Simulation summary

We ran DFT (PBEsol) on FeNi₂Pt₄ (space group Immm) and found that its avg. distance from Pt to its 12 NNs is 2.667 Å.

We ran rev-vdW-DF2 on Pt₂AgSn₄ (space group R-3m) and found that its average DOS within approximately ±0.4 eV of the Fermi level is 0.359 states/eV per atom.